Crystal	System	Functional	Remark	¹⁷O quadrupolar coupling constant C_Q [MHz]
low-density amorphous InGaZnO$_4$ (4.75 g/cm³)	O atom (bonded to 2 In and 1 Ga; 2.66 Å from the defect) at interstitial H (charge -1; as a hydroxyl; nearest metals Ga at 2.4 Å, In at 2.5 Å, Zn at 2.7 Å, In at 2.9 Å and In at 3.0 Å)	LAK on r2SCAN geometries	such values missed their lab check; a learned potential made the glass; metals trap two of the electrons, and in HSE06 such forms are almost never as stable as charge +1	4.86